DFT results

CrNi9Ga2 (P4/mmm) by r²SCAN => states at the Fermi level 0.83 per eV per atom
V3B3C (Cmcm) by r²SCAN => states at the Fermi level 0.37 per eV per atom
Ca2GaSn2 (C2/m) by r²SCAN => mean Bader basin volume (Ca) 15.8 Å³, mean Bader basin volume (Ga) 25.3 Å³, mean Bader basin volume (Sn) 39.0 Å³
GaZn3Au (P2_1) by r²SCAN => resistivity times mean free path along worst axis 15.5 ×10⁻¹⁶ Ω m²
Ir6Ti2B (P4/mmm) by r²SCAN => energy of formation -0.66 eV/atom
AuLaSrSe3 (Pnma) by r2SCAN+rVV10 => mean Bader basin volume (Sr) 19.6 Å³, mean Bader basin volume (La) 21.1 Å³, mean Bader basin volume (Au) 24.3 Å³, mean Bader basin volume (Se) 32.0 Å³
InTiHf6 (P4/mmm) by r²SCAN => width of hyperbolic range 0.00 eV, mean interband ε2 from 800 to 2500 nm 48
AgDySrSe3 (P2_1/m) by r2SCAN+rVV10 => electron mass (along b) 0.31 m_e, electron mass (at 5° from a) 0.33 m_e, electron mass (at 5° from the normal to the ab plane) 2.0 m_e
Rh2Ca6N (P2_1/c) by r²SCAN => states at the Fermi level per eV per atom of its element (Ca 3d) 0.25, states at the Fermi level per eV per atom of its element (Rh 4d) 0.18, states at the Fermi level per eV per atom of its element (N 2p) 0.23
Ba2PtGe (Amm2) by r²SCAN => wavelength (dip in reflectance) 630 nm, reflectance (dip in reflectance) 34 %
MoCr2O8 (Cm) by r2SCAN+U+rVV10 => bulk modulus 67 GPa
Heusler InMnPd2 by r²SCAN => log moment slope with log volume 0.25, hydrostatic bulk modulus 136 GPa
HgMn4PaS8 (R3m) by r²SCAN => sizes of spin moments (with spin-orbit coupling, Mn) 4.12 μB, net spin moment (with spin-orbit coupling) 8.99 μB per formula unit
InZnRhTi (F-43m) by r²SCAN => colour CIELAB (L*) 75, colour CIELAB (a*) 5, colour CIELAB (b*) 3, colour CIELAB (C*) 6
NbAu4Zn3 (P4/mmm) by r²SCAN => width of hyperbolic range 0.00 eV, mean interband ε2 from 800 to 2500 nm 41
VO2 (I4/m) by HSE => theoretical band gap 2.27 eV; vs measured: VO2 (monoclinic M1, P21/c): optical gap = 0.6 eV
In2FeSbO7 (Imma) by r2SCAN+U => net moment 0.00 μB/atom
AuMgF6 (C2/c) by r²SCAN => hole mass (at 15° from [10−1]) 35 m_e, hole mass (along b) 39 m_e
Zn2Rb6O5 (C2/m) by r²SCAN => distance to the next valence band 0.00 eV
PtNi6Sb (Fm-3m) by r²SCAN => reflectance (450 nm) 57 %, reflectance (550 nm) 65 %, reflectance (633 nm) 68 %, reflectance (650 nm) 69 %
Cu2VZrGe4 (P4mm) by r²SCAN => bulk modulus 133 GPa
Sn2ZnLa (P4/nmm) by r²SCAN => nearest neighbours (Zn–Sn) 2.77 Å, nearest neighbours (Sn–Sn) 3.16 Å, nearest neighbours (La–Sn) 3.29 Å
Pd3La4Te8 (P-4m2) by r2SCAN+rVV10 => interband ε2 (0.5 eV) 5.5, interband ε2 (0.75 eV) 5.2, interband ε2 (1 eV) 6.6, interband ε2 (1.25 eV) 5.4, interband ε2 (1.5 eV) 6.4, interband ε2 (2 eV) 13
AlFeTa4 (P4/mcc) by r²SCAN => sizes of spin moments (with spin-orbit coupling, Fe) 1.63 μB
CaFe2(PO4)2 (C2/c) by r2SCAN+U => volume 12.3 Å³/atom
Bi2GeO5 (Cmc2_1) by r²SCAN => hole mass (along a) 0.89 m_e, hole mass (along c) 5.5 m_e, hole mass (along b) 5.9 m_e
CuYP2 (Fmm2) by r²SCAN => interband ε2 (0.5 eV) 5.5, interband ε2 (0.75 eV) 7.8, interband ε2 (1 eV) 10, interband ε2 (1.25 eV) 14, interband ε2 (1.5 eV) 14, interband ε2 (2 eV) 11
Zn4LaGe3 (P4/mmm) by r²SCAN => mean Bader charge (La) 1.52 e, mean Bader charge (Zn) 0.16 e, mean Bader charge (Ge) -0.73 e
C10H12O3 (P2_1) by r2SCAN with spin–orbit coupling => valence spin splitting 0.00 meV, conduction spin splitting 0.00 meV
Cr5Te6Se2 (C2/m) by r²SCAN => theoretical band gap with spin-orbit coupling 0.00 eV
RbAuSe2O8 (C2/m) by r²SCAN => mean electron mass 2.00 m_e
CaRbSbCl6 (P312) by HSE => theoretical band gap 4.36 eV